First-principles data

Formula, Space group, Case, Functional, Remark, Result
Al4Co3Fe, "P4/mmm, No. 123", "point defect Pd_Co (site 2 of 2), substitution level 1/12", MACE-MPA-0 (machine-learned potential), -, substitution energy -0.2 eV
In3AsS2, Immm, -, hybrid DFT (HSE06), -, calculated band gap 0.0 eV
Ni2MnSc2, "C2/m, No. 12", "neutral point defect Mn_Sc, 30 atoms per supercell, pure elements as reference", BEEF-vdW, doubtful: it includes the strain energy of another functional's geometry, formation energy 1.1 eV
InAl2Co3Ir3Hf3, "Imm2, No. 44", -, PBEsol+DMFT, -, largest lasting moment of a d shell in the paramagnet 0.749 μB; largest instantaneous moment of a d shell 1.527 μB; mass enhancement of the quasiparticles 2.360
Al4Ga3P4As3, "R3m, No. 160", "point defect Sb_P (site 2 of 4), substitution level 1/12", evGW@r2SCAN, -, calculated widest gap near the Fermi level 1.905 eV; calculated gap between filled and empty levels 1.905 eV
Pt2Hf3Sc, -, "film, in (110) orientation,, thickness: approx. 8 Å, indexing: ordered cell, substitution: Ti for outermost Sc", DFT (r2SCAN), doubtful, work function 3.7 eV
Ni2HfSi2, "I4/mmm, No. 139", "point defect K_Hf, substitution level 1/5", SG4, -, density of states within about 0.4 eV of the Fermi level 0.590 states/eV per atom
Pb3SeTe2, "Pmmn, No. 59", -, HSE12, -, calculated smallest direct gap 1.139 eV
Sn3Pb3SeTe5, "P2/m, No. 10", "point defect Al_Pb (next to 6 Te), substitution level 1/6", DFT-PBEsol, -, calculated gap between filled and empty levels 0.000 eV
In2Ti2N, "R-3m, No. 166", "(10-11)-oriented surface, 8.1 Å thick film", DFT (LDA), -, calculated band gap 0.0 eV
Sn2La2Sr, "P4/mbm, No. 127", -, MACE-MPA-0 (machine-learned potential), -, shear modulus (Hill average) 18.16 GPa; Young's modulus (Hill average) 46.77 GPa; elastic constant C11 74.69 GPa; elastic constant C12 18.69 GPa; elastic constant C13 26.72 GPa; elastic constant C33 43.66 GPa
In6As5Sb, "P-4m2, No. 115", "point defect Zn_In (site 3 of 3), doped with 4.17% zinc", DFT-PBEsol, -, calculated gap between filled and empty levels 0.000 eV